TASK on r²SCAN+rVV10 geometries run on FE PbZr₀.₅Ti₀.₅O₃ (tetragonal, P4mm, (001) orientation) between the Rh-terminated faces of two RhAl(001) electrodes shorted together, 16 cation planes thick, ending in (Zr,Ti)O2 below and PbO above, ordered alloy, CsCl-type RhAl strained to fit the film, abrupt single-domain model (remark: not checked against measurements; the electrode is strained by up to 5.2%; a band edge is near the Fermi level in r2SCAN+rVV10, so carriers may spill into the film; such voltages were far off in lab checks, mostly with the wrong sign) finished: (φn^top − φn^bottom)/e at zero displacement field = 0.68 V
RPBE on r²SCAN+rVV10 geometries run on short-circuited Ru(0001)/Hf₀.₅Zr₀.₅O₂(111)/Ru(0001) capacitor with a polar Pca2_1 film, 6 cation planes thick, ordered alloy, hcp Ru strained to fit the film, abrupt single-domain model, polarization counted from cubic fluorite, with Mo in place of all the outermost cations and 1 O added for each outermost cation at its top interface (remark: not checked against measurements; rough, as the potential in the film isn't linear; such voltages were far off in lab checks, mostly with the wrong sign) finished: (φn^top − φn^bottom)/e at zero displacement field = 0.35 V